a-Si:H with C_H = 10 at.% (simulation cell: H₁₂Si₁₀₈), reaction Si-H + CH3OH → Si-OCH3 + H2 of one molecule with one Si-H bond, scissile Si–H bond of 1.5 Å, picked for low TS energy, attacked Si bound to H at 1.50 Å and Si at 2.32, 2.36, 2.37 Å, leaving H bound to 1 Si
functional: r2SCAN+rVV10
remark: not checked against measurements; a learned potential made the glass; other bonds change too; some cells of the glass have a lower form
encounter complex energy relative to the infinitely separated molecule and glass: -0.30 eV

gaseous Mn(OH)(hfac), name: (hexafluoroacetylacetonato)(hydroxo)manganese
functional: G0W0@ωB97X-D3(BJ)//ωB97X-D3(BJ)
remark: not checked against measurements
electron binding energy of occupied level 7, numbered downward from the highest with degenerate levels taken together: 11.3 eV
electron binding energy of occupied level 8, numbered downward from the highest with degenerate levels taken together: 11.6 eV
electron binding energy of occupied level 9, numbered downward from the highest with degenerate levels taken together: 12.0 eV
electron binding energy of occupied level 10, numbered downward from the highest with degenerate levels taken together: 12.7 eV
electron binding energy of occupied level 11, numbered downward from the highest with degenerate levels taken together: 12.8 eV
electron binding energy of occupied level 12, numbered downward from the highest with degenerate levels taken together: 12.8 eV

one Cd atom on free-standing pristine monolayer 1T-PtS2
functional: RPBE on r2SCAN+rVV10 geometries
remark: not checked against measurements; the highest hop lies on one face, not in the crossing
penetration barrier through the sheet from the landing site: 2.84 eV

Ni₂Al₃ (P3̄m1), vacancy-assisted Ru migration, Al-site substitutional–vacancy pair, vacancy also on the Al site
functional: PBEsol on r2SCAN geometries
remark: the same calculation in r2SCAN missed its lab check
activation energy for diffusion with a frozen-in vacancy concentration: 0.99 eV